hybrid DFT (HSE06) gives Ba2Zr7O16 (R-3) (temperature: 300) a lattice thermal conductivity in its best direction at 300 K by the Boltzmann equation in HSE06 of 5.69 W/(m K), a mean lattice thermal conductivity with one isotope of each element at 300 K by the Boltzmann equation in HSE06 of 4.80 W/(m K), a share of the heat-carrying phonons' scattering that is by four-phonon collisions at 300 K by the Boltzmann equation in HSE06 of 3.9 %, a free path beyond which half of the heat is carried at 300 K by the Boltzmann equation in HSE06 of 33.8 nm, a lattice thermal conductivity along a at 300 K by the Boltzmann equation in HSE06 of 4.34 W/(m K) and a lattice thermal conductivity along b at 300 K by the Boltzmann equation in HSE06 of 4.34 W/(m K). hybrid DFT (HSE06) gives orthorhombic CdAlBiTe (Pmn21) (temperature: 300) a lattice thermal conductivity in its best direction at 300 K by the Boltzmann equation in HSE06 of 5.95 W/(m K), a mean lattice thermal conductivity with one isotope of each element at 300 K by the Boltzmann equation in HSE06 of 5.17 W/(m K), a share of the heat-carrying phonons' scattering that is by four-phonon collisions at 300 K by the Boltzmann equation in HSE06 of 19.2 %, a free path beyond which half of the heat is carried at 300 K by the Boltzmann equation in HSE06 of 159.8 nm, a lattice thermal conductivity along a at 300 K by the Boltzmann equation in HSE06 of 5.95 W/(m K) and a lattice thermal conductivity along b at 300 K by the Boltzmann equation in HSE06 of 4.48 W/(m K).